| compound | symmetry | method | remark | energy of mixing ΔE_mix (reference states: CaTe and MgTe, both in space group Fm3̄m) [meV/atom] |
|---|---|---|---|---|
| CaMgTe₂ | P4/mmm | DFT (LDA) | doubtful: it includes the strain energy of another functional's geometry | 44.29 |